First-principles data

compound, case, functional, remark, result
α-cristobalite SiO2(101) surface with 4.9 Cl atoms per nm², surface Si atom (bonded to 4 O; 2.9 Å below the surface's top heavy atom; one of 4 alike), PBEsol ΔSCF on r2SCAN+rVV10 geometries, "its lab check passed, but had no case like this", silicon 2p3/2 ionisation energy referred to the vacuum level and calibrated against one measured line 108.83 eV
"clean (010) face of orthorhombic NiSi (Pnma, shortest axis b)", "surface Si atom (bonded to 4 Ni and Si, and to N of the adsorbate; 0.2 Å above the adsorbate-free surface's top heavy atom; one of 2 alike) beside reacted N2H4 (split into 2 × NH2 (on Si)), surface coverage 0.89 nm⁻²", r2SCAN ΔSCF on r2SCAN+rVV10 geometries, "its lab check passed, but had no case like this; the thin slab distorts; the surface is metastable, as it has a lower form; other products may be lower", "Si 2p3/2 binding energy (referenced to the Fermi level, calibrated to one measured line) 99.58 eV; Si 2p3/2 chemical shift referenced to the substrate's own Si 2p3/2 line 0.01 eV; Si 2p3/2 core-level shift excluding final-state screening, relative to the same line of the substrate -0.24 eV; Si 2p3/2 XPS shift due to final-state effects, measured from the substrate's own peak 0.25 eV"
p(2×2) asymmetric-dimer reconstruction of clean Si(100), "surface Si atom (bonded to 3 Si, and to Hf of the adsorbate; 0.2 Å below the adsorbate-free surface's top heavy atom; one of 2 alike) beside reacted HfCl4 (split into Cl2Hf (on Si) and 2 × Cl (on Si)), surface coverage 0.85 nm⁻²", PBEsol ΔSCF on r2SCAN+rVV10 geometries, "its lab check passed, but had no case like this; other products may be lower", "Si 2p3/2 binding energy (referenced to the vacuum level of the adsorbate-free surface, calibrated to one measured line) 104.06 eV; Si 2p3/2 chemical shift referenced to the substrate's own Si 2p3/2 line -0.28 eV"
Si-terminated bare CoSi2(111) surface (outermost trilayer Si-Co-Si), "surface Si atom (bonded to 3 Co and 2 Si, and to Cl and W of the adsorbate; 0.1 Å above the adsorbate-free surface's top heavy atom) beside reacted WCl5 (split into Cl2W (on Co and Si), 2 × Cl (on Si) and Cl (on Co and Si)), surface coverage 0.91 nm⁻²", PBEsol ΔSCF on r2SCAN+rVV10 geometries, "its lab check passed, but had no case like this; other products may be lower", "Si 2p3/2 binding energy (referenced to the Fermi level, calibrated to one measured line) 99.77 eV; Si 2p3/2 chemical shift referenced to the substrate's own Si 2p3/2 line 0.19 eV"